With r2SCAN, we obtain for the asymmetric 51.7° grain boundary (6 -8 5)/(2 0 -1) (Σ25) in fluorite CoSi2 (remark: may depend on the cell's size) a maximum interstitial hole radius, hole centre to nearest atom centre of 2.50 Å.
With r2SCAN, we obtain for one additional H atom incorporated in an amorphous Ir45Ta55 matrix (zero-point energy omitted, average of the model structures) (remark: this method missed its lab check on diffusion barriers; a learned potential made the glass) a solution energy E_sol at the lowest-energy site (per atom, referenced to H2 gas) of -0.44 eV.
Calculations on ZnEt2 adsorbed on bare Si0.5Ge0.5(100), with buckled dimers (p(2×2)) (molecularly adsorbed at 0.82 per nm²) with rev-vdW-DF2//r2SCAN+rVV10 (remark: the same calculation in r2SCAN+rVV10 missed its lab check; one random arrangement of the alloy; at best metastable, as a reacted form is lower in r2SCAN+rVV10) yield an electronic adsorption energy ΔE_ads, exothermic negative of -0.69 eV.
With HISS, we obtain for missing O atom near the interface of amorphous Hf0.5Zr0.5O2 with amorphous SiO2 (at a depth of 3.1 Å in amorphous SiO2 from interface 1, 2-fold coordinated by Si) (remark: one site in one model; shallow levels aren't counted) a stable charge state q at E_F = E_V (amorphous Hf0.5Zr0.5O2) of 2 e and a stable charge state at the CBM of amorphous Hf0.5Zr0.5O2 of 0.00 e.
Calculations on ruthenium at the yttrium position (Ru_Y) in monoclinic yttrium aluminum nitride (YAl3N4) (space group Cm) (ordered alloy, at the chemical-potential limit that minimizes the defect formation energy, μ_Ru = 0 eV and μ_Y = -2.89 eV referenced to the elements) with r2SCAN with HSE06 band edges (remark: the host itself is unstable; the chemical potentials are unsure; not checked against measurements) yield a formation energy E_f of the defect with charge +2 for a Fermi level at the top of the valence band of -1.96 eV, a formation energy E_f of the defect with charge +1 for a Fermi level at the top of the valence band of -0.66 eV, a formation energy E_f of the defect with charge 0 for a Fermi level at the top of the valence band of 1.60 eV, a formation energy E_f of the defect with charge -1 for a Fermi level at the top of the valence band of 4.85 eV, a formation energy E_f of the defect with charge -2 for a Fermi level at the top of the valence band of 8.44 eV and a defect formation enthalpy with the Fermi energy at midgap of 1.20 eV.
With optB88-vdW//PBE0-D3(BJ), we obtain for the gas-phase reaction CoCp(CO)2 → Co(CO)2 + Cp (remark: not checked against measurements) a ΔH_rxn at 298 K of 359.6 kJ mol⁻¹.
Calculations on gaseous InCl2(OPh) (name: dichloro(phenoxo)indium) with ωB97X-D3(BJ) yield a ZPVE of 2.653 eV.
Calculations on the band of the antisymmetric deformation of CH3 bonded to Si (2 modes per cell) at the reacting site after the step SiH3CH3(g) → SiH2CH3* + H* (at neighbouring atoms of two dimers in one row (bare Ge and bare Ge)) on adsorbate-free Si(001)-(2x1) (in-plane cell area of 2.4 nm²) with r2SCAN+rVV10 (remark: not checked against measurements; this method's intensities are noisy on Si and Ge, and weak ones by twofold or more; the product may have lower forms) yield an IR intensity per cell from the dynamic dipole normal to the surface of 0.0 km/mol.
Calculations on the reaction Mo(cht)(CO)3 → Mo(cht)(CO)2* + CO (Mo(cht)(CO)3 = tricarbonyl(cycloheptatriene)molybdenum) at a full inhibitor layer of acetylacetone (enol) (bound by Hacac + OH* → C5H7O2* + H2O; 3.6 per nm²), less one molecule per cell, on amorphous Al2O3 with 7.2 OH/nm² (A = 1.11 nm² per cell) with HSE06-D3(BJ)//r2SCAN+rVV10 (remark: not checked against measurements; a lower path may exist; an unconfirmed saddle; one patch of a glass that a learned potential made; the slab has a lower form) yield a transition-state energy referenced to the reactants at infinite separation of 2.19 eV, an energy barrier with respect to the adsorbed state of 2.92 eV and a transition-state destabilization by the inhibitor (positive if raised), inhibited minus uninhibited surface at their respective best sites of 1.92 eV.
With B3LYP-D4/C-PCM, we obtain for the first transition state in the aqueous oxidation of the Si-Si bond of SiH2(OH)-Si(GeH3)3 (a cluster model of SiGe) by H2O2 (3 further explicit waters, etchant at 1 mol/L, multistep oxidation; at this point: Si-O forms and 2 H transfers) a d(Si–Si) for the bond to the leaving group of 2.388 Å, an imaginary frequency magnitude of 540 cm^-1, a length of the partially formed Si-O bond of 1.902 Å and an angle of the bond being formed to the leaving-group bond of 92 deg.
Calculations on the gas-phase dissociation ClF2⁻ → ClF + F⁻ with ωB97M-V//ωB97X-D3(BJ) (remark: not checked against measurements) yield a dissociation energy D_0 of 2.05 eV.
With r2SCAN+rVV10, we obtain for ZrO2:Mg (Pca2₁, 6.25% cation-site substitution, 3.12% of O sites vacant for charge balance) ((001) film, ε_xx = ε_yy = +2%, single SQS cell (Zr30Mg2O62)) a mean Z* of Mg of 2.28 e, a mean Z* of Zr of 5.29 e and a mean Z* of O of -2.63 e.
With r2SCAN ΔSCF on r2SCAN+rVV10 geometries, we obtain for a C atom (in C6H16MoN3; bonded to N and 3 C) of the adsorbed product of the step O-Mo(NtBu)2(NMe2)* → O-Mo(NtBu)(NMe2)(NH)* + Me2C=CH2 (earlier: Mo(NtBu)2(NMe2)2 binds at O-H and loses NMe2 as HNMe2) on α-cristobalite SiO2(101) with 4.9 Q³ silanols/nm² (surface coverage 0.61 nm⁻²) (remark: its lab check passed, but had no case like this; the product may have lower forms) a C 1s binding energy (referenced to the vacuum level of the adsorbate-free surface, calibrated to one measured line) of 291.62 eV.
Calculations on a single Cu adatom on Ta(110) with Ag in a quarter of its top layer with transition-state theory on PBEsol with r2SCAN+rVV10's prefactor (remark: not checked against measurements; the added element's arrangement is assumed; the prefactor is assumed, and may be tenfold off) yield a k_ex per path, adatom ↔ surface atom (T = 25 °C) of 0.00051 s⁻¹, a k_ex per path, adatom ↔ surface atom (T = 100 °C) of 0.69 s⁻¹, a k_ex per path, adatom ↔ surface atom (T = 250 °C) of 2500 s⁻¹ and a k_ex per path, adatom ↔ surface atom (T = 400 °C) of 240000 s⁻¹.
With r2SCAN with HSE06 band edges, we obtain for silicon at the lithium position (Si_Li) in trigonal LiNbO3 (growth conditions chosen to minimise the dopant's formation energy, chemical potentials of -1.95 eV (Si) and -2.02 eV (Li) referenced to the elements) (remark: not checked against measurements) a formation energy E_f of the defect with charge +3 for a Fermi level at the top of the valence band of -10.43 eV and a defect formation enthalpy with the Fermi energy at midgap of -2.89 eV.
Calculations on pseudomorphic Ni/Pd(100) with rev-vdW-DF2 (remark: the same calculation in r2SCAN+rVV10 missed its lab check on wetting; the program warned about an electronic state) yield an E_b per atom at 1 ML vs. free atoms (positive = bound) of 4.54 eV.
With r2SCAN+rVV10, we obtain for a slab model of the orthorhombic Pca21 ZrO2 (011) surface (free-standing, 4 cation layers) (polarization along c, per 38 Å² cell: 3 H2O on each side, 1 H⁺ removed from the positive side and added to the negative side) (remark: not checked against measurements) an effective coordination number (ECoN) of cation layer 1 from the positive polar face of 6.3, an effective coordination number (ECoN) of cation layer 2 from the positive polar face of 6.8, an effective coordination number (ECoN) of cation layer 3 from the positive polar face of 6.7 and an effective coordination number (ECoN) of cation layer 4 from the positive polar face of 6.3.
Calculations on the aqueous cleavage of the Hf-O bond of Hf(OH)3-OY(OH)2(H2O) (a cluster model of doped or mixed HfO2) by HF (extra explicit waters: 3, etchant: 1 M, path: new group binds to the metal first) with PBE0-D3(BJ)/SMD//B3LYP-D4 (remark: this method missed its lab check; the change with temperature is unreliable; the metal has fewer neighbors than in many solids, so may react far more easily than its film; the metal may hold too few waters; ωB97M-V's barriers on metals are below measured ones; forms with a further bridge, which can be much lower, were left out) yield a log10 of the reaction rate per bond in 1/s from the Eyring equation at 80 °C with 1 M etchant of 4.7.
With HSE06, we obtain for the Hf adatom defect in free-standing monolayer MoTe2 (2H phase) (remark: such values missed their lab check) a trap level E_t − E_v (2+/+) of -0.21 eV, a trap depth E_c − E_t (2+/+) of 1.78 eV and an ε(+2/+1) − E_vac of -5.43 eV.
With LAK on r2SCAN geometries, we obtain for a Zn atom (bonded to 4 O; 2.81 Å from the defect) at interstitial H (charge -1; as a hydroxyl; nearest metals Ga at 2.5 Å, In at 2.8 Å, Zn at 2.8 Å, Zn at 3.2 Å and Ga at 3.3 Å) in amorphous In-Ga-Zn oxide (In:Ga:Zn = 3:1:2) (remark: such values missed their lab check; a learned potential made the glass; it may ionize in a larger cell; metals trap two of the electrons, and in HSE06 such forms are almost never as stable as charge +1; the sign means little, as η is near 1) a ⁶⁷Zn NMR quadrupolar coupling parameter C_Q of -23.5 MHz.
With PBEsol, we obtain for ScHCl (space group R-3m) (r2SCAN structure) (remark: without dispersion, so weakly bound layers or chains may lie too far apart) a mean Fermi velocity v_F of 2.58 ×10⁵ m/s.
Calculations on the reaction ScCl* + 2 F* → Sc vacancy + ScF2Cl(g) at a top Sc atom (originally bonded to 6 F) on six-coordinated surface site of ScF3(100) (surface area of 1.62 nm² per cell) with rev-vdW-DF2//r2SCAN+rVV10 (remark: not checked against measurements; includes a rearrangement of the surface; the vacancy's form may be peculiar to r2SCAN+rVV10) yield an E_des of the etch product of 4.37 eV.
Calculations on a Ga atom (neighbours O at 1.88, 1.89, 2.08 and 2.22 Å; H at 1.54 Å; nearest metal Zn at 2.90 Å; 1.54 Å from the defect) at interstitial H (charge -1; as H on metal; nearest metals Ga at 1.5 Å, Zn at 2.3 Å, Ga at 2.5 Å, Ga at 2.9 Å and Zn at 3.0 Å) in amorphous InGaZnO4 with r2SCAN (remark: such values missed their lab check; a learned potential made the glass; the structure isn't a minimum in HSE06; usually not the lowest form at this charge) yield a ⁷¹Ga quadrupole coupling constant (C_Q) of -36.6 MHz and an EFG asymmetry parameter η of 0.40.
With r2SCAN, we obtain for As on O's site in β-Ga2O3 (space group C2/m) (on the O site with 3 Ga neighbours at a mean 1.87 Å, net spin 0 μB at charge +1 and 1 μB at charge 0, in a metastable form at charge 0) (remark: one charge is never the lowest (negative U); the host also self-traps holes; such energies were too low in their lab check) an E_em for hole capture at q = 0 (vertical, if radiative) of 1.13 eV.
With r2SCAN, we obtain for wurtzite AlN with Mg on 16.7% of the cation sites and Zr on 16.7% of the cation sites ((0001) film at -1% biaxial strain, one quasi-random Al32Mg8Zr8N48 cell) (remark: not checked against measurements) an open-circuit longitudinal sound velocity along the c axis of 8.90 km/s.
With optB86b-vdW on r2SCAN geometries, we obtain for Ag on Al's site in Al3Sc (space group Pm-3m) (remark: not checked against measurements) a defect formation energy of dissolved Ag, chemical potentials fixed by bulk Ag and bulk Al of 0.07 eV.
With r2SCAN+rVV10 + transition-state theory with a kT/h prefactor, we obtain for a Si dangling bond (backed by two Si and one O) near the interface of Al2O3 on Si(001) (0.6 Å into the Si from interface 2, the lower (001) face of Si against Al2O3, total charge 0, reaction: Si• + H2 → Si-H + H) (remark: one path at one site in one model; the released atom ends up bonded, not free; the same calculation in HSE06 missed its lab check) a decadic logarithm of the forward rate constant in 1/s, corrected for zero-point energy, at 125 °C of 3.6 and a decadic logarithm of the forward rate constant in 1/s, corrected for zero-point energy, at 400 °C of 7.6.
With r2SCAN+rVV10, we obtain for rock salt AlN with Ca on 12.5% of the cation sites and Zr on 12.5% of the cation sites (stress-free, one quasi-random Al36Ca6Zr6N48 cell) an average Bader charge of Al of 2.52 e, an average Bader charge of Zr of 2.35 e, an average Bader charge of Ca of 1.39 e and an average Bader charge of N of -2.35 e.
Calculations on the reaction [C4H6O]H* + RuO4 → [C4H6O]ORuO2(OH)* at a full inhibitor layer of butanal (bound by butanal → C4H7O* + ½ H2; 3.8 per nm²) on bare ruthenium(0001) (surface cell area 1.57 nm², p = 10 Pa) with transition-state theory on optB88-vdW//r2SCAN+rVV10 (remark: not checked against measurements; its electronic state is in doubt; the adsorbed precursor is ionized, so this holds only at about one per cell; with estimated vibrations) yield a log10 of the net rate per site in s⁻¹ at 150 °C, ignoring competing reactions of 4.2, a log10 of the net rate per site in s⁻¹ at 250 °C, ignoring competing reactions of 4.1 and a log10 of the net rate per site in s⁻¹ at 350 °C, ignoring competing reactions of 3.4.
Calculations on O at the Σ3(111)[1-10] symmetric tilt CTB of fcc Rh (areal solute density 1.33 atoms/nm²) with RPBE (remark: the same calculation in r2SCAN missed its lab check; the solute's site lies off the boundary plane) yield a segregation energy at the most stable site, relative to the most stable site in bulk Rh (negative = bound) of -0.03 eV.
With r2SCAN-D4//ωB97X-D3(BJ), we obtain for FeCl2⁺ formation from gas-phase FeCl3 (e⁻ + FeCl3 → FeCl2⁺ + Cl + 2e⁻) (remark: not checked against measurements) an E_th (thermochemical, 0 K) of 12.54 eV.
With rev-vdW-DF2 on r2SCAN+rVV10 geometries, we obtain for the reaction B-N + NH3 → B-NH2 + H-N of one molecule with one B-N bond in amorphous SiBCN with 8% H (modelled as Si28B24N54C8H10) (at one 1.48 Å bond picked for a low transition state, with the attacked B bonded to 2 N and 1 C, and the leaving N to 2 B and 1 Si at angles of 102° and 112° to the bond) (remark: not checked against measurements; the glass is a bond-switching model; this glass's gap and easiest reactions may be those of defects) a ΔE(free molecule + empty glass → pre-reaction complex) of -0.50 eV.